First-principles data

Compound & Symmetry & Theory & Remark & Result \\
\hline
C$_{15}$H$_{11}$ClO$_2$ & No. 2 & r²SCAN+rVV10 & - & elastic tensor component C$_{24}$ -0.5 GPa; elastic tensor component C$_{25}$ 0.1 GPa; elastic tensor component C$_{26}$ 0.8 GPa; elastic tensor component C$_{34}$ -1.2 GPa; elastic tensor component C$_{35}$ 3.6 GPa; elastic tensor component C$_{36}$ -2.6 GPa \\
cesium chloride (CsCl$_4$) & No. 14 & r²SCAN+rVV10 & - & elastic tensor component C$_{46}$ -2.6 GPa \\
lanthanum yttrium indium nitride (La$_2$YInN) & No. 123 & r²SCAN+rVV10 & - & elastic tensor component C$_{11}$ 153 GPa; elastic tensor component C$_{12}$ 29.0 GPa; elastic tensor component C$_{13}$ 46.6 GPa; elastic tensor component C$_{33}$ 147 GPa; elastic tensor component C$_{44}$ 57.4 GPa; elastic tensor component C$_{66}$ 34.9 GPa \\
potassium titanium phosphide (K$_2$TiP$_2$) & No. 72 & r²SCAN+rVV10 & - & elastic tensor component C$_{44}$ 3.9 GPa; elastic tensor component C$_{55}$ 12.5 GPa; elastic tensor component C$_{66}$ 8.3 GPa \\
barium lanthanum copper arsenide (BaLaCu$_2$As$_2$) & No. 164 & r²SCAN & - & elastic tensor component C$_{11}$ 147 GPa; elastic tensor component C$_{12}$ 46.7 GPa; elastic tensor component C$_{13}$ 39.2 GPa; elastic tensor component C$_{33}$ 118 GPa; elastic tensor component C$_{44}$ 40.9 GPa; elastic tensor component C$_{14}$ 3.2 GPa \\
barium gold indium germanide (Ba$_2$Au$_4$InGe$_3$) & No. 115 & r²SCAN & - & elastic tensor component C$_{11}$ 108 GPa; elastic tensor component C$_{12}$ 41.3 GPa; elastic tensor component C$_{13}$ 61.5 GPa; elastic tensor component C$_{33}$ 102 GPa; elastic tensor component C$_{44}$ 35.3 GPa; elastic tensor component C$_{66}$ 22.5 GPa \\
TiTa$_6$Nb intermetallic & No. 38 & r²SCAN & - & elastic tensor component C$_{11}$ 244 GPa; elastic tensor component C$_{12}$ 148 GPa; elastic tensor component C$_{13}$ 144 GPa; elastic tensor component C$_{22}$ 255 GPa; elastic tensor component C$_{23}$ 134 GPa; elastic tensor component C$_{33}$ 252 GPa \\
Pb$_3$(PO$_4$)$_2$ & No. 15 & r²SCAN & - & elastic tensor component C$_{11}$ 49.3 GPa; elastic tensor component C$_{12}$ 29.7 GPa; elastic tensor component C$_{13}$ 19.9 GPa; elastic tensor component C$_{22}$ 87.7 GPa; elastic tensor component C$_{23}$ 43.4 GPa; elastic tensor component C$_{33}$ 91.9 GPa \\
PdAu2Al2 & Cmc21 & r²SCAN & - & elastic tensor component C$_{11}$ 226 GPa; elastic tensor component C$_{12}$ 104 GPa; elastic tensor component C$_{13}$ 137 GPa; elastic tensor component C$_{22}$ 195 GPa; elastic tensor component C$_{23}$ 95.6 GPa; elastic tensor component C$_{33}$ 159 GPa \\
zirconium vanadium oxide (Zr$_{11}$VO$_{24}$) & No. 25 & r²SCAN+U & - & elastic tensor component C$_{44}$ 23.2 GPa; elastic tensor component C$_{55}$ 14.9 GPa; elastic tensor component C$_{66}$ 151 GPa \\
Mg$_3$RhAg$_2$ intermetallic & No. 123 & r²SCAN & - & elastic tensor component C$_{11}$ 131 GPa; elastic tensor component C$_{12}$ 60.6 GPa; elastic tensor component C$_{13}$ 68.2 GPa; elastic tensor component C$_{33}$ 97.3 GPa; elastic tensor component C$_{44}$ 59.3 GPa; elastic tensor component C$_{66}$ 55.3 GPa \\
CaIn$_2$Si$_2$O$_8$ & No. 14 & r²SCAN & - & elastic tensor component C$_{11}$ 95.0 GPa; elastic tensor component C$_{12}$ 62.2 GPa; elastic tensor component C$_{13}$ 63.0 GPa; elastic tensor component C$_{22}$ 131 GPa; elastic tensor component C$_{23}$ 64.0 GPa; elastic tensor component C$_{33}$ 139 GPa \\
La$_3$Au$_2$Al$_7$ intermetallic & No. 166 & r²SCAN & - & elastic tensor component C$_{11}$ 146 GPa; elastic tensor component C$_{12}$ 42.3 GPa; elastic tensor component C$_{13}$ 59.3 GPa; elastic tensor component C$_{33}$ 154 GPa; elastic tensor component C$_{44}$ 58.2 GPa; elastic tensor component C$_{14}$ -7.6 GPa \\
calcium silver fluoride (CaAg$_6$F$_8$) & No. 148 & r²SCAN & elastically unstable & elastic tensor component C$_{11}$ 84.3 GPa; elastic tensor component C$_{12}$ 89.5 GPa; elastic tensor component C$_{13}$ 56.0 GPa; elastic tensor component C$_{33}$ 48.3 GPa; elastic tensor component C$_{44}$ 8.3 GPa; elastic tensor component C$_{14}$ 6.6 GPa \\
C$_{12}$H$_8$O$_2$N$_4$ & No. 12 & r²SCAN+rVV10 & - & elastic tensor component C$_{11}$ 68.9 GPa; elastic tensor component C$_{12}$ 0.1 GPa; elastic tensor component C$_{13}$ 13.5 GPa; elastic tensor component C$_{22}$ 26.7 GPa; elastic tensor component C$_{23}$ 0.3 GPa; elastic tensor component C$_{33}$ 43.9 GPa \\
CsPbPSe4 & Pnma & r²SCAN+rVV10 & elastically unstable & elastic tensor component C$_{11}$ 34.4 GPa; elastic tensor component C$_{12}$ 10.1 GPa; elastic tensor component C$_{13}$ 15.2 GPa; elastic tensor component C$_{22}$ 47.4 GPa; elastic tensor component C$_{23}$ 9.9 GPa; elastic tensor component C$_{33}$ 23.3 GPa \\
GeSbF$_5$ & No. 1 & r²SCAN+rVV10 & - & elastic tensor component C$_{24}$ -2.8 GPa; elastic tensor component C$_{25}$ 3.1 GPa; elastic tensor component C$_{26}$ 2.8 GPa; elastic tensor component C$_{34}$ 0.7 GPa; elastic tensor component C$_{35}$ 1.9 GPa; elastic tensor component C$_{36}$ 0.7 GPa \\
tungsten manganese boride (WMn$_2$B) & No. 63 & r²SCAN & - & elastic tensor component C$_{11}$ 363 GPa; elastic tensor component C$_{12}$ 189 GPa; elastic tensor component C$_{13}$ 176 GPa; elastic tensor component C$_{22}$ 461 GPa; elastic tensor component C$_{23}$ 136 GPa; elastic tensor component C$_{33}$ 453 GPa \\
Sm2MnTiO6 & P21/c & r²SCAN+U & - & elastic tensor component C$_{46}$ -0.1 GPa \\
Ru$_2$Al$_9$ intermetallic & No. 14 & r²SCAN & - & elastic tensor component C$_{11}$ 154 GPa; elastic tensor component C$_{12}$ 96.5 GPa; elastic tensor component C$_{13}$ 58.7 GPa; elastic tensor component C$_{22}$ 183 GPa; elastic tensor component C$_{23}$ 73.0 GPa; elastic tensor component C$_{33}$ 161 GPa \\
Th$_3$Tl$_5$ intermetallic & No. 63 & r²SCAN & - & elastic tensor component C$_{44}$ 32.4 GPa; elastic tensor component C$_{55}$ 26.6 GPa; elastic tensor component C$_{66}$ 28.5 GPa \\
MnCo2Ga3 & P4/mmm & r²SCAN & - & elastic tensor component C$_{11}$ 208 GPa; elastic tensor component C$_{12}$ 65.4 GPa; elastic tensor component C$_{13}$ 117 GPa; elastic tensor component C$_{33}$ 149 GPa; elastic tensor component C$_{44}$ 104 GPa; elastic tensor component C$_{66}$ 95.6 GPa \\
strontium lanthanum bismuth nitride (Sr$_2$La$_4$Bi$_3$N$_2$) & No. 139 & r²SCAN+rVV10 & - & elastic tensor component C$_{11}$ 102 GPa; elastic tensor component C$_{12}$ 47.3 GPa; elastic tensor component C$_{13}$ 27.8 GPa; elastic tensor component C$_{33}$ 97.1 GPa; elastic tensor component C$_{44}$ 24.1 GPa; elastic tensor component C$_{66}$ 42.0 GPa \\
HgInAsSe & No. 160 & r²SCAN+rVV10 & - & elastic tensor component C$_{11}$ 86.6 GPa; elastic tensor component C$_{12}$ 39.6 GPa; elastic tensor component C$_{13}$ 38.0 GPa; elastic tensor component C$_{33}$ 101 GPa; elastic tensor component C$_{44}$ 18.1 GPa; elastic tensor component C$_{14}$ -8.3 GPa \\